Calculated properties

| formula | case | theory | remark | Hf 4f7/2 binding energy (referenced to the vacuum level of the adsorbate-free surface, calibrated to one measured line) [eV] |
|---|---|---|---|---|
| fluorinated m-HfO$_{2}$($\bar{1}$11) slab with 18.3 F atoms per nm² of surface | surface Hf atom (bonded to 7 O and F; 5.5 Å below the adsorbate-free surface's top heavy atom) beside intact adsorbed HfI4, 0.76 nm⁻² coverage | HSE06 ΔSCF on r2SCAN+rVV10 geometries | its lab check passed, but had no case like this; the surface is metastable, as it has a lower form; its calibration, in a metal, may not carry over; at best metastable, as a reacted form is lower; a bond of the surface opens; less sure for a transition metal in a compound | 23.85 |